DFT results

We ran r2SCAN on Ni and Ru on each other's sites in TaNiRuIr in Pmmm (charge: 0) and found that its swap energy ΔE_swap for two nearby atoms is 0.07 eV.
We ran r2SCAN+rVV10 with HSE06 band edges on Sb on the Sn site in SnPO3F (tin(II) monofluorophosphate) in P21/c (remark: further charges may be stable) and found that its ZPL (h⁺ capture at q = 0) is 2.96 eV, its lattice relaxation energy for hole capture by the 0 charge state is 2.05 eV, its mean phonon energy ħω for hole capture at q = 0 is 44 meV, its lower bound to the Huang-Rhys S factor for hole capture at a centre in charge state 0 is 46.7, its classical barrier for nonradiative hole capture in charge state 0 is 0.10 eV and its peak emission energy E_em for hole capture at charge 0 (if radiative) is 0.91 eV.
When Si on Ge's site next to interstitial F in diamond-cubic Ge in Fd-3m is calculated with HSE06, the spin magnetic moment in the +1 charge state is 0 Bohr magnetons and the spin magnetic moment in the -1 charge state is 0 Bohr magnetons.
When Sb on the Ti site in Pb2ZrTiO6 (PZT 50/50) in R3m (at the chemical potential limit most favorable to the defect) is calculated with r2SCAN with HSE06 band edges, the midgap formation energy is -0.36 eV.
When P on Si's site in Na2HfSi2O7 in P-1 (site 2i at 0.19 0.56 0.66, in the growth that favours it most) is calculated with r2SCAN with HSE06 band edges, the formation energy E_f of the defect with charge +1 for a Fermi level at the top of the valence band is -3.48 eV and the formation energy E_f of the defect with charge -1 for a Fermi level at the top of the valence band is 6.34 eV.
We ran r2SCAN on Ba3Sc2Cr2As2O5 (101) in I4/mmm (ScO-terminated, with O beneath) and found that its WF is 3.37 eV.
When a vacant As site in Ca4AsPO in I4mm is calculated with r2SCAN with HSE06 band edges (remark: further charges may be stable), the emission linewidth at 300 K for electron capture by the +2 charge state is 0.36 eV.
When Sc11Si10 (001) in I4/mmm (terminated by a half layer of Sc, with Sc4Si8 beneath) is calculated with r2SCAN, the WF is 2.75 eV.